hybrid DFT (HSE06) predicts that S replacing O in monoclinic zirconium dioxide (space group P2<sub>1</sub>/c, no. 14) (charge +1, spin 1/2, on the O site with 3 Zr at a mean 2.09 Å, about C1 symmetry, nucleus: O with 4 Zr at 2.14 to 2.33 Å, 2.95 Å from the atom with the most spin) (remark: this charge is never the stable one) has a net p-electron spin within the atom's projector augmented-wave sphere of 0.010 electrons.

ωB97X-D3(BJ) predicts that the gas-phase ligand exchange Rh(C2H4)2(acac) + AlCl3 → Rh(C2H4)2Cl + Al(acac)Cl2 (acac: acetylacetonate) has a reacting Rh-O bond length in reactant 1 of 2.05 Å, a Mayer bond order of the reacting Rh-O bond in the first reactant of 0.72, a Hirshfeld atomic charge on rhodium in reactant 1 of 0.36 e, an Al–Cl interatomic distance for the bond undergoing reaction in the second reactant of 2.07 Å, a Mayer bond index for the Al-Cl bond that reacts in the second reactant of 1.27 and a Hirshfeld charge on Al in the second reactant of 0.54 e.

HSE06 on r2SCAN+rVV10 geometries gives a free-standing (001) film of 4 cation layers cut from tetragonal (P42/nmc) HfO2 (indexed on a 3.6 × 3.6 × 5.2 Å cell, with 2 × (O replaced by 2 F) on each face per 25 Å² cell) (remark: not checked against measurements; the film left that phase as it relaxed, and what it became depends on the search; the bare film is only metastable) an E<sub>sub</sub> per substitution of 2 F for one O on the pristine slab, using HF and producing H<sub>2</sub>O (negative when energetically favoured) of -2.186 eV.

rev-vdW-DF2 predicts that the reaction ZrCpCl3* + AlH2* → ZrCpCl2* + AlH2Cl* on Al-terminated D023-ZrAl3(110) (remark: this method puts whole depositions too far uphill) has a ΔE<sub>r</sub> (each adsorbed species calculated separately) of -0.65 eV.

r2SCAN+rVV10 gives an O atom (in ClMoO2; bonded to Mo, and to Ta of the surface; one of 2 alike) of the adsorbed product of the step MoO2Cl2 → MoO2Cl* + Cl* on clean cubic TaN(100) in a distorted geometry (adsorbed at an areal density of 0.65/nm²) (remark: the thin slab distorts; the surface is metastable, as it has a lower form; the program warned about the relaxation's electronic state; the product may have lower forms) a r(O-Mo) of 1.93 Å, an oxygen–tantalum bond distance to the surface of 1.92 Å and a z coordinate relative to the highest non-hydrogen atom of the slab without adsorbate of 1.4 Å.

hybrid DFT (HSE06) gives In on Ga's site next to Zn on Ga's site in wurtzite GaN (space group P63mc) (charge 0, spin 1/2, about Cs symmetry, nucleus: In with 4 N at 2.10 to 2.12 Å, part of the defect, 5.0 Å from the atom with the most spin) a ¹¹⁵In nuclear quadrupole coupling constant of 51.7 MHz, a η<sub>Q</sub> of 0.77, a spin density integrated over the atom's Voronoi cell of 0.003 electrons, a PAW-sphere s spin population of the atom of -0.003 electrons, a net p-electron spin within the atom's projector augmented-wave sphere of 0.005 electrons and an integrated d spin density inside the atomic PAW sphere of 0.005 electrons.

optB88-vdW//rev-vdW-DF2 gives cyclo[CH(SiI<sub>2</sub>)CHCHCHCH](ads) → cyclo[CH(SiI)CHCHCHCH](ads) + I(ads) on Si-terminated C49-phase TiSi<sub>2</sub>(021) (axis convention a < c < b) (remark: not checked against measurements) a ΔE<sub>r</sub> (each adsorbed species calculated separately) of -1.03 eV.

RPBE//rev-vdW-DF2 gives H<sub>2</sub>O(ads) → OH(ads) + H(ads) on Mo(110) at a N(CH<sub>3</sub>)<sub>2</sub> precoverage of 4.5 nm⁻² (1.12 nm² surface supercell) (remark: the layer rearranges into a higher form than its reference, and a lower one may exist) an E<sub>a</sub>,rev (from separately adsorbed products) of 1.69 eV.

r2SCAN+rVV10 predicts that a shorted capacitor of polar (Pca21) Hf0.5Zr0.5O2 (001) on Ti-ended TiN(111) and under Au(111) (8 cation planes thick, ordered alloy, rock-salt TiN and fcc Au strained to fit the film, abrupt single-domain model, polarization counted from cubic fluorite, polarized away from the top interface) (remark: not checked against measurements; the film became distorted at an interface) has a zero-field out-of-plane polarisation of the structure at the film centre, referenced to the cubic fluorite phase of 34.8 μC cm⁻², a mid-film electric displacement of 29.8 μC cm⁻², a perpendicular strain ε<sub>⊥</sub> at the centre of the film, measured from bulk with the same in-plane lattice of 0.5 % and a mean bulk cation–anion polar displacement along the out-of-plane direction of 0.29 Å.

DD-PBE0 on HSE06 geometries predicts that Co replacing Mg in magnesium oxide (MgO) (+2 charge state, S = 1/2, near-D3d symmetry) has a total cobalt spin population of 1.32 electrons, a total magnesium spin population of 0.01 electrons and a total oxygen spin population of -0.33 electrons.

HSE06-D3(BJ)//r2SCAN+rVV10 with a ωB97M-V cluster correction gives the etch step (*O)SiF2(CH3) + HF(g) + NH3(g) → *OH + NH3(g) + SiF3(CH3)(g) (HF breaking the last Si-O back bond, with NH3 as the proton's relay) on α-cristobalite SiO<sub>2</sub>(101) at a single-silanol coverage of 4.9 groups/nm² (1.63 nm² supercell) (remark: not checked against measurements) an energy of the separated products relative to the separated reactants of 0.08 eV, a ΔE<sub>rxn</sub> from isolated reactants to adsorbed products (before desorption) of -1.04 eV and an E(both gaseous products desorbed) − E(both adsorbed) of 1.12 eV.

hybrid DFT (HSE06) gives C interstitial near the nitrided SiO<sub>2</sub>/4H-SiC interface on the polar (0001) and (000-1) faces (5.9 Å into the 4H-SiC from interface 1, the Si face, (0001), of 4H-SiC against nitrided SiO2, bonded to 1 C + 2 Si at charge +2, bonded to 1 C + 3 Si at charge -2) (remark: one site in one model; this method missed its lab check) a (+1/0) charge transition level above the a-SiO<sub>2</sub> VBM of 4.12 eV and an E<sub>C</sub> − E<sub>t</sub> (+1/0, a-SiO<sub>2</sub>) of 3.35 eV.

PBE0-D3(BJ) on r2SCAN+rVV10 geometries gives one Kr atom in amorphous TiSi2O6 (at one cell's bottleneck, in a ring of 4 Ti, 4 Si and 8 O atoms, centred 1.81 Å from the nearest atom of the undisturbed glass, closest contact Kr to O 2.78 Å) (remark: not checked against measurements; a learned potential made the glass; bonds of the glass change) an overall permeation barrier along the optimal minimum-energy path (MEP) through the glass, referenced to the isolated gas species of 2.03 eV and a diffusion barrier (highest point on the lowest-barrier path through the glass, relative to the lowest-energy site) of 2.34 eV.

HSE06-D3(BJ)//r2SCAN+rVV10 gives the reaction GeH3* + H* → GeH2* + H2(g) (elimination from an adsorbed fragment; the group's H leaves with the other site's H) at the two atoms of one dimer (Ge-GeH3 and Ge-H) on otherwise H-covered Si(001) with a (2×1) reconstruction (surface cell area 2.36 nm²) (remark: not checked against measurements; the path ends above the lowest product, and the step's own rise may be far lower; the path's product lies well above the lowest) an overall kinetic barrier for reaction and desorption (largest cumulative climb between any state and a later one) of 2.24 eV.

r2SCAN with a full core hole predicts that an O atom (neighbours Zn at 1.97 Å (which has 4 O), In at 2.05 Å (4 O), In at 2.17 Å (6 O), Zn at 2.44 Å (5 O); 2.22 Å from the defect) at an O vacancy (charge +2; the missing O was bonded to 2 In, 1 Ga and 1 Zn; nearest metals Zn at 2.0 Å, Ga at 2.5 Å, In at 2.6 Å, In at 2.7 Å and Ga at 2.8 Å) in non-crystalline In–Ga–Zn oxide with [In]:[Ga]:[Zn] = 2:1:2 (remark: such values missed their lab check; a learned potential made the glass) has an O K-edge NEXAFS onset shift referenced to the same atom without the defect of -0.30 eV and a defect-induced shift of the same atom's O K-edge absorption centroid of -0.44 eV.

HSE06 on r2SCAN geometries predicts that an In atom (bonded to 6 O; 2.82 Å from the defect) at interstitial H (charge +1; as a hydroxyl; nearest metals Ga at 2.4 Å, In at 2.8 Å, Ga at 2.8 Å, In at 3.0 Å and Ga at 3.1 Å) in amorphous ternary oxide containing indium and gallium in a mole ratio of 1 to 2 (remark: such values missed their lab check, which had only other elements; a learned potential made the glass) has a C_Q(¹¹⁵In) of 201 MHz.

DFT (PBEsol) predicts that cubic ruthenium (Ru) (space group Fm-3m, no. 225) (under uniaxial compression along [110], all other stress components relaxed) (remark: the structure may change to another form before the highest stress; past the first instability in r2SCAN) has a compressive load per unit instantaneous area at 28% axial shortening of 325.1 GPa and a compressive load per unit instantaneous area at 30% axial shortening of 395.1 GPa.

DFT (r2SCAN) gives Ge on Hf's site near the interface of amorphous HfO2 on amorphous SiO2 (0.1 Å into the amorphous HfO2 from interface 2, at a site bonded to 7 O, Fermi level at the VBM of amorphous HfO2, against Ge and hcp Hf) (remark: one site in one model; includes a wider rearrangement of the stack; not checked against measurements) an E<sub>form</sub>(q = +2) of 6.53 eV.

binary-encounter-Bethe (BEB) theory on G0W0 levels//ωB97X-D3(BJ) predicts that gaseous PS2 (name: phosphorus disulfide) (remark: not checked against measurements) has a Maxwellian electron-impact ionization rate coefficient at T<sub>e</sub> = 2 eV of 4.4e-16 m³/s, a Maxwellian electron-impact ionization rate coefficient at T<sub>e</sub> = 3 eV of 3.4e-15 m³/s, a Maxwellian electron-impact ionization rate coefficient at T<sub>e</sub> = 5 eV of 2e-14 m³/s and a Maxwellian electron-impact ionization rate coefficient at T<sub>e</sub> = 10 eV of 9.3e-14 m³/s.

rev-vdW-DF2 predicts that the reaction HfH(cyclo[CCHCHCHCH])(NH)Cl* → HfH(NH)Cl* + cyclo[CCHCHCHCH]* on Hf/N-terminated HfN(100) (remark: this method puts whole depositions too far uphill) has a ΔE<sub>r</sub> (each adsorbed species calculated separately) of 1.03 eV.

PBEsol on HSE06 geometries predicts that Co replacing Ga in monoclinic IGZO (InGaZnO<sub>4</sub>) (space group P2/m, no. 10) (Ga and Zn ordered in rows, charge -1, spin 3/2, about Cs symmetry, nucleus: Co with 5 O at 2.00 to 2.26 Å, part of the defect and with the most spin) (remark: transition-metal guests' couplings missed their lab check; the orbital term is left out, and may be large) has an isotropic HFC a<sub>iso</sub> for cobalt-59 of -128 MHz and an axial part (A<sub>∥</sub> − A<sub>iso</sub>)/2 of the ⁵⁹Co hyperfine coupling of -16.0 MHz.

r2SCAN ΔSCF gives a Ga atom (neighbours O at 1.83, 1.86 and 1.88 Å; H at 1.56 Å; nearest metal Ga at 3.19 Å; 1.56 Å from the defect) at an O vacancy holding one H (charge +1; as H on metal; the missing O was bonded to 3 Ga; nearest metals Ga at 1.7 Å, Ga at 2.3 Å, Ga at 2.5 Å, Ga at 2.9 Å and Ga at 3.3 Å) in amorphous ternary oxide containing gallium and zinc in a mole ratio of 5 to 1 (remark: not checked against measurements; a learned potential made the glass; without the cell's charged background, about 0.2 eV higher per unit of positive charge) a ΔBE(Ga 2p) relative to the Ga mean in the defect-free film of -0.62 eV.

DD-r2SCAN gives Sb replacing La in hexagonal lanthana (M<sub>tot</sub> = 1 μ_B at q = +1, M<sub>tot</sub> = 0 μ_B at q = 0) (remark: one charge is never the lowest (negative U); the host also self-traps holes; such barriers missed their lab check, and real ones can be far lower) a hole capture barrier from Marcus theory (initial charge state 0) of 0.25 eV.

DFT (r2SCAN) predicts that AlN (P63mc) with Te on 6.25% of the N sites (3.0×10²¹ cm⁻³) (periodic array of neutral dopants, at the undoped r2SCAN lattice, no spin-orbit coupling) (remark: not checked against measurements; the structure may be peculiar to so small a cell) has a total spin moment per impurity of 1 Bohr magnetons, a Te magnetic moment of 0.00 Bohr magnetons and a spin moment on the atoms adjacent to Te of 0.23 Bohr magnetons.

DFT (r2SCAN) gives GaSb (F-43m) with Te on 3.12% of the Sb sites (5.5×10²⁰ cm⁻³) (periodic array of neutral dopants, at the undoped r2SCAN+rVV10 lattice, no spin-orbit coupling) (remark: not checked against measurements) a doped-to-undoped band velocity ratio at the Fermi surface, corrected for supercell band folding of 0.98, a Bloch spectral weight of the unfolded band at the Fermi level E<sub>F</sub> of 93 %, a site-projected band weight on Te (Fermi surface) of 3.4 % and a projection of the pristine host band onto the atom the dopant replaces, at the Fermi surface of 1.6 %.

optB86b-vdW on r2SCAN geometries gives Ti replacing Nb in hexagonal niobium nitride (NbN) (space group P-6m2, no. 187) (remark: not checked against measurements) a solution energy of Ti relative to bulk Ti and bulk Nb of -0.63 eV.

DFT (r2SCAN) gives F on O's site next to a vacancy of Zr in ZrSiO4 (space group I41/amd) (charge -3) (remark: such values missed their lab check; the frozen core may make Si's shifts 10 to 20% too large) an initial-state Si 2p core-level shift ΔE<sub>B</sub> with respect to the perfect crystal for the atom at 2.7 Å from the defect centre of -0.08 eV, an initial-state Si 2p core-level shift ΔE<sub>B</sub> with respect to the perfect crystal for the atom at 2.9 Å from the defect centre of -1.29 eV and an initial-state Si 2p core-level shift ΔE<sub>B</sub> with respect to the perfect crystal for the atom at 3.4 Å from the defect centre of -1.15 eV.

DFT (r2SCAN) predicts that N replacing O adjacent to Si replacing Al in theta-aluminum oxide (most stable configuration of each charge state) (remark: the supercell may bias an open shell's anisotropy; not checked against measurements) has a lowest eigenvalue of the elastic dipole tensor in charge state +1, with the Fermi level at the VBM (positive for lattice expansion) of -4.4 eV, an intermediate principal value of the force dipole tensor (elastic dipole, positive for dilation of the crystal) in the +1 charge state, E<sub>F</sub> at the valence band top of 2.0 eV and an elastic dipole tensor, max. principal value (q = +1, E<sub>F</sub> at VBM, > 0 for expansion) of 2.2 eV.

harmonic transition-state theory on r2SCAN+rVV10//rev-vdW-DF2 gives the elementary step SiF<sub>2</sub>N(CH<sub>3</sub>)<sub>2</sub>* → N(CH<sub>3</sub>)<sub>2</sub>* + SiF<sub>2</sub>* on Ti<sub>5</sub>Si<sub>3</sub>(0001) with mixed Si/Ti termination (remark: the same calculation in rev-vdW-DF2 missed its lab check on barriers; run without spin, with rev-vdW-DF2's change with spin added; the program warned about an electronic state; the barrier may be too low, as DFT didn't follow the whole path) a log10 k<sub>fwd</sub> (s⁻¹) at 200 °C of -1.7, a log10 k<sub>fwd</sub> (s⁻¹) at 300 °C of 0.9, a log10 k<sub>fwd</sub> (s⁻¹) at 400 °C of 2.7 and a log10(k<sub>rev</sub>/s⁻¹) at 300 °C, per site at unit coverages of 0.8.

DFT (r2SCAN) predicts that an H atom (of a hydroxyl; nearest O at 0.983 and 1.89 Å; its O has Zn at 1.95 Å (which has 4 O), Zn at 2.00 Å (4 O)) at interstitial H (charge +1; as a hydroxyl; nearest metals Zn at 2.4 Å, Zn at 2.6 Å, Zn at 3.1 Å, Ga at 3.1 Å and Zn at 3.1 Å) in amorphous Ga-Zn oxide (Ga:Zn = 1:5) (remark: such values missed their lab check, which had only other elements; a learned potential made the glass) has a ²H QCC (C_Q) of 0.240 MHz and an asymmetry parameter η of the electric field gradient tensor of 0.09.

RPBE//rev-vdW-DF2 gives the reaction Rh(EtCp)(cod)* → Rh(cyclo[CH2CH2CHCHCH2CHCHCH])(EtCp)* + H* on Rh(111) precovered with 10.2 H per nm² (1.57 nm² cell, cod: 1,5-cyclooctadiene) (remark: any barrier to entering the layer is left out) an E<sub>a</sub>,app (from the gas-phase reactant) of 1.31 eV.

rev-vdW-DF2 predicts that one Sc atom filling a monovacancy 2.2 Å beneath the Nb(110) surface has a h_Sc above the clean-surface top atomic plane of -2.22 Å, a shift of Sc from its lattice site of 0.02 Å, a nearest Sc–Nb separation of 2.88 Å, a q<sub>Bader</sub>(Sc) of 1.14 e and a maximum host-atom displacement of 0.13 Å.